cubic trizirconium tetranitride, point defect Al_Zr, in equilibrium with the competing phases the host would decompose into by r2SCAN with HSE06 band edges -> formation energy in the +1 charge state with the Fermi level at the valence band maximum 2.81 eV, formation energy in the -1 charge state with the Fermi level at the valence band maximum 3.19 eV
CaPtP [Pmc21], (001) surface, ending in half a plane of Ca over Ca and P by DFT (r2SCAN) -> vacuum work function 2.41 eV
Cd4TeSe3 [Pmm2], Te on Cd's site, site 1a at 0 0 0 by hybrid DFT (HSE06) -> double donor level (+2/+1) above E_v 0.33 eV, double donor level (+2/+1) below E_c 0.95 eV, donor level (+1/0) above E_v 0.60 eV, donor level (+1/0) below E_c 0.68 eV
tetragonal scheelite lutetium orthoniobate, point defect Nb_i by DD-RSH-CAM -> acceptor level (0/−1) above E_v 5.25 eV, acceptor level (0/−1) below E_c 1.21 eV
tritin tetraoxide [P42/mbc], point defect C_O, Wyckoff site 8h, x = 0.1, y = 0.62, z = 0, growth conditions giving the lowest defect formation energy by r2SCAN with HSE06 band edges (remark: further charges may be stable) -> defect formation energy E^f for a mid-gap Fermi level 3.29 eV
Al4CO4 [Cmc21], (110) surface, ending in Al over Al and CO2, from the bulk band edges by hybrid DFT (HSE06) -> VBM depth below vacuum 6.09 eV
K2GeSe3 [P-1], self-trapped hole by r2SCAN+rVV10 -> stabilisation energy of the self-trapped state 0.38 eV, energy level above the valence band maximum 1.29 eV, distortion energy E_dist 0.91 eV
W2MoSe2S4 [P-6m2], point defect Vac_S, 2h position, fractional coordinates 1/3, 2/3, 0.41, in the growth environment where the defect forms most easily by r2SCAN+rVV10 with HSE06 band edges (remark: further charges may be stable) -> formation energy in the 0 charge state with the Fermi level at the valence band maximum 2.12 eV, formation energy in the -1 charge state with the Fermi level at the valence band maximum 3.32 eV, formation energy in the -2 charge state with the Fermi level at the valence band maximum 4.64 eV
MgTaN2 [I41/amd], (101) surface, MgN-terminated, with TaN beneath by DFT (r2SCAN) -> tensile surface stress τ averaged over in-plane directions 0.3 N/m
PrB3O6 [C2/c], (110) surface, ending in O over O and B by DFT (r2SCAN) -> change in distance of the outermost O atoms from the slab midplane on relaxation -0.02 angstrom
CuMgVO4 [Cmcm], (111) surface, ending in half a plane of MgO2 over Cu, from the bulk band edges by DFT (r2SCAN) -> VBM depth below vacuum 5.54 eV
2H-tungsten(IV) sulfide [P63/mmc], Vac_S-Vac_S associate by hybrid DFT (HSE06) (remark: v_S–v_S(-2) has its parts in two layers; shallow levels aren't counted) -> minimum stable defect charge q -2 e